According to B2GP-PLYP-D3(BJ)//ωB97X-D3(BJ), the electron-induced loss of a singly charged oxygen cation from gas-phase ReO2Cl2 leaving neutral ReOCl2 and 2 free electrons (remark: not checked against measurements) has a thermochemical threshold energy at 0 K of 19.51 eV. According to CCSD(T)//ωB97X-D3(BJ), the gas-phase ion-pair formation e⁻ + SnH2(NHMe2) → SnH(NHMe2)⁺ + H⁻ + e⁻ (remark: not checked against measurements) has a thermochemical threshold energy at 0 K of 7.97 eV. At the CCSD(T)//ωB97X-D3(BJ) level, the gas-phase dissociative electron attachment e⁻ + Zn(iPr) → Zn + iPr⁻ (remark: not checked against measurements) shows a thermochemical threshold energy at 0 K of 0.65 eV. At the r2SCAN-D4//ωB97X-D3(BJ) level, the Cl-loss channel forming FeCl(CO)⁻ in DEA to gaseous FeCl2(CO) (remark: not checked against measurements) shows a thermochemical threshold energy at 0 K of 1.90 eV. At the B2GP-PLYP-D3(BJ)//ωB97X-D3(BJ) level, the gas-phase ion-pair formation e⁻ + GaMe(Me-amd) → GaMe⁺ + Me-amd⁻ + e⁻ (Me-amd: N,N'-dimethylacetamidinato) (remark: not checked against measurements) shows a thermochemical threshold energy at 0 K of 8.44 eV. According to PBE0-D3(BJ)//ωB97X-D3(BJ), the loss of S⁻ from CrS3 on gas-phase electron attachment to leave neutral CrS2 (remark: not checked against measurements) has a thermochemical threshold energy at 0 K of 0.92 eV. At the B2GP-PLYP-D3(BJ)//ωB97X-D3(BJ) level, the gas-phase dissociative ionization e⁻ + CHF2Br → CHF2⁺ + Br + 2 e⁻ (remark: this method's mean absolute error is over its lab check's limit) shows a thermochemical threshold energy at 0 K of 11.55 eV. At the ωB97M-V//ωB97X-D3(BJ) level, the electron-induced loss of a singly charged iodine cation from gas-phase LaCl2I leaving neutral LaCl2 and 2 free electrons (remark: not checked against measurements; includes a large, rough spin-orbit shift) shows a thermochemical threshold energy at 0 K of 14.18 eV. According to r2SCAN-D4//ωB97X-D3(BJ), the gas-phase dissociative ionization e⁻ + RuCpH(CO)2 → RuCpH(CO) + CO⁺ + 2 e⁻ (remark: not checked against measurements) has a thermochemical threshold energy at 0 K of 16.57 eV. According to ωB97M-V//ωB97X-D3(BJ), the gas-phase dissociative ionization e⁻ + BiCl3 → BiCl2 + Cl⁺ + 2 e⁻ (remark: not checked against measurements) has a thermochemical threshold energy at 0 K of 16.03 eV. At the ωB97M-V//ωB97X-D3(BJ) level, the gas-phase dissociative electron attachment e⁻ + Co(tBu-dad) → Co⁻ + tBu-dad (tBu-dad: 1,4-di-tert-butyl-1,4-diazabutadiene) (remark: not checked against measurements; a ground state's spin is unsure) shows a thermochemical threshold energy at 0 K of 1.10 eV. At the B2GP-PLYP-D3(BJ)//ωB97X-D3(BJ) level, the gas-phase ion-pair formation e⁻ + WO2Me2 → W(O)Me2⁺ + O⁻ + e⁻ (remark: not checked against measurements) shows a thermochemical threshold energy at 0 K of 13.74 eV.